First-principles data

| compound | space group | measured | theory | shear modulus [GPa] | Young's modulus [GPa] | Poisson ratio | density [g/cm³] | hydrostatic bulk modulus [GPa] | universal anisotropy index |
|---|---|---|---|---|---|---|---|---|---|
| intermetallic LaZrPd6 | P4/mmm, no. 123 | - | DFT (r2SCAN) | 62.9 | 165 | 0.31 | 10.5 | 145 | 0.06 |
| intermetallic La4Ag2AuGa | R-3m, no. 166 | - | DFT (r2SCAN) | 19.5 | 52.6 | 0.35 | 7.90 | 59.5 | 0.44 |
| intermetallic PdAgZn6 | P-6m2, no. 187 | - | DFT (r2SCAN) | 38.3 | 103 | 0.35 | 8.80 | 116 | 0.15 |
| Li9Ge4 | Cmcm | density = 2.71 g/cm³ (single crystal, X-ray density, X-ray diffraction) | DFT (r2SCAN) | 30.2 | 70.7 | 0.17 | 2.91 | 35.9 | 0.72 |